Simulation summary

GdTaO4 (space group P2/c, No. 13), +1% biaxial strain in the (001) plane / DFT-PBEsol / maximum distance from Gd to its first-shell neighbors 2.562 Å / (001) out-of-plane strain -0.712 %